DFT results

one Y atom on a perfect, vacancy-free 1H-MoS2 ML sheet (freestanding), initial adsorption site, periodic layer of 81 atoms per supercell
functional: r2SCAN+rVV10
top filled electronic level, measured from the vacuum level on the side where the atom sits: -3.96 eV
LUMO level, with the atom-side vacuum level as zero: -3.65 eV

one W atom on free-standing monolayer 1H-MoTe2 with two Te vacancies, one in each face and as close as they can be, where it lands, in a periodic sheet of 61 atoms
functional: HSE06+rVV10 on r2SCAN+rVV10 geometries
top filled electronic level, measured from the vacuum level on the side where the atom sits: -5.04 eV
LUMO level, with the atom-side vacuum level as zero: -4.09 eV

one Sb atom on free-standing monolayer h-BN with a single N vacancy, where it lands from above, in a periodic sheet of 71 atoms
functional: r2SCAN+rVV10
top filled electronic level, measured from the vacuum level on the side where the atom sits: -5.73 eV
LUMO level, with the atom-side vacuum level as zero: -2.04 eV

one Ir atom on defective free-standing monolayer 1H-MoS2 (a single V_S in the upper face) under 2% biaxial tension, deposited from above, final relaxed position, 80 atoms in the periodic sheet
functional: HSE06+rVV10 on r2SCAN+rVV10 geometries
top filled electronic level, measured from the vacuum level on the side where the atom sits: -6.09 eV
LUMO level, with the atom-side vacuum level as zero: -4.85 eV